Computed values

| Crystal | Symmetry | System | Theory | Remark | Net moment [μB/atom] |
|---|---|---|---|---|---|
| CuUSb | P6_3/mmc | - | PBEsol | - | 0.82 |
| La2NiO4 | I4/mmm | - | rMS-RPBEl | not the ground state | 0.28 |
| WCrZr2N4 | C2/m | - | LDA | - | 0.33 |
| MnRh2Cu6 | C2/m | - | PBEsol | - | 0.41 |
| TiCuF6 | I4/m | - | HSE06 | - | 0.12 |
| Au3AgPd2Cr2 | Fmmm | - | rVV10 | - | 1.04 |
| Fe2SrBaO6 | P4/mmm | spins up-up-down | SCAN+rVV10 | doubtful | 0.28 |
| cubic Laves phase Co2Ta | - | - | r²SCAN | - | 1.04 |
| V3MgN | Pm-3m | - | PBEsol | - | 0.05 |
| Fe7Pt | Pmmm | - | v2-sregTM | - | 2.34 |
| Al4Mn8TiTa3 | Pm-3m | - | PBEsol | - | 0.56 |
| RhFe4Nb | F-43m | spins up-up-down-down | r²SCAN | - | 0.00 |